Calculated properties

Ga₅CrTi₆(001) slab [Immm, orthorhombic], 18.0 Å slab
functional: r2SCAN meta-GGA
work function Φ: 4.33 eV

BiCoLa₃ [R3̄m, rhombohedral]
functional: r2SCAN meta-GGA
atomic volume: 30.1 Å3/atom